DFT results

Task: estimate the DFT-HSE06 result for a vacant carbon site (VC) in 3C-SiC (F-43m) (ground-state configuration in each charge state) (remark: not checked against measurements).
Answer: relaxation volume of the defect with charge +2, electron chemical potential at the VBM -0.5 Å3, Ω_rel for q = +2 with E_F at the conduction-band minimum -1.3 Å3, ∂E^f/∂ε_biax, (001) plane, tensile ε > 0, q = +2, E_F = VBM 10 meV/% and slope of defect formation energy vs. tensile strain, uniaxial stress along [110], charge +2, Fermi level at the valence band edge 5 meV/%

Q: What does DD-r2SCAN give for a vacant gallium site (VGa) in GaN (ground-state configuration in each charge state) (remark: the spin is unsure; not checked against measurements)?
A: The relaxation volume of the defect with charge 0 is 2.7 Å3, the formation energy sensitivity to equibiaxial tensile strain in the (001) plane for the defect with charge 0, ∂E_form/∂ε is -53 meV/% and the dE_f/dε (uniaxial stress ∥ [100], tensile ε > 0, q = 0) is -18 meV/%.

Q: What does DFT-HSE06 give for boron on a lattice site adjacent to magnesium on a lattice site (BC–MgC) in cubic diamond (C) (ground-state configuration in each charge state)?
A: The relaxation volume of the defect with charge +1, electron chemical potential at the VBM is 10.6 Å3, the Ω_rel for q = +1 with E_F at the conduction-band minimum is 11.4 Å3, the ∂E^f/∂ε_biax, (001) plane, tensile ε > 0, q = +1, E_F = VBM is -547 meV/% and the slope of defect formation energy vs. tensile strain, uniaxial stress along [110], charge +1, Fermi level at the valence band edge is -271 meV/%.

Q: What does DFT-r2SCAN give for an interstitial bromine atom (Br_i) in polar orthorhombic HfO2 (Pca21) (at the lowest point of the migration energy curve) (remark: a rival form or path lies close; not checked against measurements)?
A: The relaxation volume of the defect with charge +1, electron chemical potential at the VBM is 19.4 Å3 and the Ω_rel for q = +1 with E_F at the conduction-band minimum is 21.2 Å3.

Q: What does DD-r2SCAN give for N on O's site in alpha-Al2O3 (R-3c) (in its lowest form at each charge) (remark: the spin is unsure; not checked against measurements)?
A: The relaxation volume of the defect with charge +1, electron chemical potential at the VBM is 3.6 Å3, the Ω_rel for q = +1 with E_F at the conduction-band minimum is 11.6 Å3, the ∂E^f/∂ε_biax, (001) plane, tensile ε > 0, q = +1, E_F = VBM is -75 meV/%, the rate of change of the formation energy with uniaxial-stress tensile strain along [100], q = +1, Fermi energy at the valence band edge, lowest value over orientations is -51 meV/% and the formation energy change per unit tensile strain under [100] uniaxial stress, highest value over orientations, q = +1, E_F at the valence band maximum is -6 meV/%.

Q: What does DFT-PBEsol give for a platinum atom occupying a copper lattice site (PtCu) in theta-CuAl2 (remark: not checked against measurements)?
A: The relaxation volume is 5.3 Å3, the strain derivative of the formation energy under tensile biaxial strain in the (001) plane is -32 meV/% and the slope of defect formation energy vs. axial tensile strain, uniaxial stress in the [100] direction is -11 meV/%.

Q: What does DFT-HSE06 give for B on Si's site next to In on Si's site in diamond cubic Si (Fd-3m) (in its lowest form at each charge)?
A: The relaxation volume of the defect with charge -1, electron chemical potential at the VBM is -4.8 Å3, the Ω_rel for q = -1 with E_F at the conduction-band minimum is -2.0 Å3, the ∂E^f/∂ε_biax, (001) plane, tensile ε > 0, q = -1, E_F = VBM is 37 meV/%, the rate of change of the formation energy with uniaxial-stress tensile strain along [110], q = -1, Fermi energy at the valence band edge, lowest value over orientations is 2 meV/% and the formation energy change per unit tensile strain under [110] uniaxial stress, highest value over orientations, q = -1, E_F at the valence band maximum is 33 meV/%.

Task: estimate the DFT-r2SCAN result for a boron atom occupying a magnesium lattice site adjacent to a fluorine atom occupying an oxygen lattice site (BMg–FO) in MgO (ground-state configuration in each charge state) (remark: not checked against measurements).
Answer: relaxation volume of the defect with charge +1, electron chemical potential at the VBM 2.9 Å3 and Ω_rel for q = +1 with E_F at the conduction-band minimum 12.7 Å3

Task: estimate the DFT-r2SCAN result for a copper atom occupying a zinc lattice site adjacent to a lithium atom occupying a zinc lattice site (CuZn–LiZn) in ZnO (ground-state configuration in each charge state) (remark: not checked against measurements).
Answer: relaxation volume of the defect with charge -1, electron chemical potential at the VBM -4.6 Å3, Ω_rel for q = -1 with E_F at the conduction-band minimum -6.2 Å3, ∂E^f/∂ε_biax, (001) plane, tensile ε > 0, q = -1, E_F = VBM 57 meV/%, rate of change of the formation energy with uniaxial-stress tensile strain along [100], q = -1, Fermi energy at the valence band edge, lowest value over orientations 5 meV/% and formation energy change per unit tensile strain under [100] uniaxial stress, highest value over orientations, q = -1, E_F at the valence band maximum 20 meV/%

Task: estimate the DFT-HSE06 result for F on O's site next to a vacancy of Sn in rutile SnO2 (P42/mnm) (in its lowest form at each charge) (remark: not checked against measurements).
Answer: relaxation volume of the defect with charge -2, electron chemical potential at the VBM 8.1 Å3 and Ω_rel for q = -2 with E_F at the conduction-band minimum -9.5 Å3

Task: estimate the DFT-r2SCAN result for a copper atom occupying a silicon lattice site (CuSi) in zinc blende SiGe (chemically ordered alloy, most stable configuration at every charge state) (remark: the spin is unsure; not checked against measurements).
Answer: relaxation volume of the defect with charge -1, electron chemical potential at the VBM -2.4 Å3, Ω_rel for q = -1 with E_F at the conduction-band minimum 0.4 Å3, lowest (most negative or least positive) strain derivative of the formation energy among defect orientations, (001) biaxial tension, charge state -1, Fermi level at the valence band maximum -116 meV/%, (dE_f/dε_∥)_max over orientations, (001) biaxial strain, tension positive, q = -1, E_F = E_VBM 83 meV/%, rate of change of the formation energy with uniaxial-stress tensile strain along [110], q = -1, Fermi energy at the valence band edge, lowest value over orientations -56 meV/% and formation energy change per unit tensile strain under [110] uniaxial stress, highest value over orientations, q = -1, E_F at the valence band maximum 40 meV/%

Task: estimate the DD-r2SCAN result for a carbon atom occupying a nitrogen lattice site (CN) in AlN (ground-state configuration in each charge state) (remark: not checked against measurements).
Answer: relaxation volume of the defect with charge 0 3.9 Å3, formation energy sensitivity to equibiaxial tensile strain in the (001) plane for the defect with charge 0, ∂E_form/∂ε -137 meV/%, rate of change of the formation energy with uniaxial-stress tensile strain along [100], q = 0, lowest value over orientations -54 meV/% and dE_f/dε for uniaxial stress ∥ [100] (ε > 0 in tension, q = 0, max. over orientations) -46 meV/%

Q: What does DD-r2SCAN give for C on Ge's site next to interstitial F in diamond-cubic Ge (Fd-3m) (in its lowest form at each charge)?
A: The relaxation volume of the defect with charge +1, electron chemical potential at the VBM is -9.4 Å3, the Ω_rel for q = +1 with E_F at the conduction-band minimum is -1.7 Å3, the lowest (most negative or least positive) strain derivative of the formation energy among defect orientations, (001) biaxial tension, charge state +1, Fermi level at the valence band maximum is 34 meV/%, the (dE_f/dε_∥)_max over orientations, (001) biaxial strain, tension positive, q = +1, E_F = E_VBM is 68 meV/%, the rate of change of the formation energy with uniaxial-stress tensile strain along [110], q = +1, Fermi energy at the valence band edge, lowest value over orientations is -25 meV/% and the formation energy change per unit tensile strain under [110] uniaxial stress, highest value over orientations, q = +1, E_F at the valence band maximum is 67 meV/%.

Q: What does DFT-r2SCAN give for a ruthenium atom occupying an aluminum lattice site (RuAl) in CuAl (C2/m) (Al(2d) site, cell angle β = 125°)?
A: The Ω_rel (supercell size: 240 sites) is 2.2 Å3, the distance from the point-defect atom to the closest copper atom is 2.49 Å and the Q_Bader(Ru), defect atom is -2.04 e.

Task: estimate the RPBE result for beryllium on a lattice site (BeNi) in Ni (remark: this method missed its lab check).
Answer: relaxation volume -3.3 Å3, strain derivative of the formation energy under tensile biaxial strain in the (111) plane 52 meV/% and slope of defect formation energy vs. axial tensile strain, uniaxial stress in the [100] direction 11 meV/%

Task: estimate the DFT-r2SCAN result for interstitial sulfur diffusion in TiN (Fm-3m) (kick-out configuration with S in place of N at the energy minimum, taken at the highest saddle for 3D migration, with 2 N and 2 Ti around S) (remark: rough, from a coarse k-mesh).
Answer: relaxation volume 22.2 Å3